Calculated properties

ωB97M-V//r2SCAN+rVV10 gives RuO4 adsorbed on a full inhibitor layer of butanoic acid (bound by nPrCOOH + OH* → C4H7O2* + H2O; 0.7 per nm²) on methyl-functionalized amorphous SiO2 (model of SiOCH) with 2.8 Si-CH3/nm² and 1.4 OH/nm² (lateral cell area: 1.45 nm²) (remark: not checked against measurements; one patch of a glass that a learned potential made; the slab may have a lower form) an adsorption energy of the intact molecule, negative when bound of -0.43 eV.